Computed values

strontium gold bromide (SrAu2Br8) [#97] by r2SCAN+rVV10 -> electron effective mass in the ab plane 0.77 m_0, effective mass of electrons along the crystallographic c axis 0.36 m_0
Sr2Ga2SiO7 [#4] by DFT (r2SCAN) -> electron effective mass along [010] 0.41 m_0, conduction-band effective mass at 4° from the normal to the (001) plane 0.42 m_0, effective mass mn* for electrons 4° away from the a axis 0.46 m_0
K(NH3)2Cl [#15] by r2SCAN+rVV10 -> conduction-band effective mass at 16° from the normal to the (001) plane 0.44 m_0, electron effective mass along [010] 0.49 m_0, effective mass mn* for electrons 16° away from the a axis 0.51 m_0
MgZnMnO4 [Imma] by r2SCAN+U -> electron effective mass along [010] 0.95 m_0, a-axis electron effective mass 0.99 m_0, effective mass of electrons along the crystallographic c axis 3.7 m_0
AgRhF6 [P-1] by DFT (r2SCAN) -> electron effective mass at 19° from [101] 1.3 m_0, effective mass mn* for electrons 25° away from the a axis 2.5 m_0, effective electron mass at 11° to the b* axis 7.8 m_0
bismuth zinc iron oxide (Bi2ZnFeO6) [#146] by r2SCAN+U -> electron effective mass in the ab plane 3.8 m_0, effective mass of electrons along the crystallographic c axis 5.9 m_0
lanthanum iridium oxide (La5Ir2O12) [#12] by DFT (r2SCAN) -> electron effective mass perpendicular to the bc plane 29 m_0, electron effective mass along [010] 45 m_0
Rb2KZnCl5 [I4/mcm] by r2SCAN+rVV10 -> electron effective mass in the ab plane 0.47 m_0, effective mass of electrons along the crystallographic c axis 0.44 m_0
rubidium scandium protactinium sulfide (Rb3Sc3PaS8) [#166] by r2SCAN+rVV10 -> electron effective mass in the ab plane 0.91 m_0, effective mass of electrons along the crystallographic c axis 0.87 m_0
lanthanum actinium niobium oxide (LaAcNb2O8) [#82] by DFT (r2SCAN) -> electron effective mass in the ab plane 3.1 m_0, effective mass of electrons along the crystallographic c axis 9.0 m_0
barium hafnium arsenide (Ba4HfAs4) [#137] by r2SCAN+rVV10 -> electron effective mass in the ab plane 0.55 m_0, effective mass of electrons along the crystallographic c axis 1.2 m_0
Rb2SiSe4 [#12] by r2SCAN+rVV10 -> effective electron mass at 16° to the a* axis 0.91 m_0, electron effective mass along [010] 1.0 m_0, electron effective mass me* at 16° from c 5.5 m_0
AgInS2 (silver indium disulfide) [#160] by DFT (r2SCAN) -> electron effective mass in the ab plane 0.13 m_0, effective mass of electrons along the crystallographic c axis 0.15 m_0
NaIn2UCl6 [R3] by r2SCAN+U -> electron effective mass in the ab plane 1.2 m_0, effective mass of electrons along the crystallographic c axis 0.80 m_0
cadmium arsenide (CdAs) [#61] by DFT (r2SCAN) -> a-axis electron effective mass 0.20 m_0, electron effective mass along [010] 0.23 m_0, effective mass of electrons along the crystallographic c axis 0.31 m_0
C22H38F6MnN8O4P [#2] by r2SCAN+rVV10 -> electron effective mass at 21° from [110] 19 m_0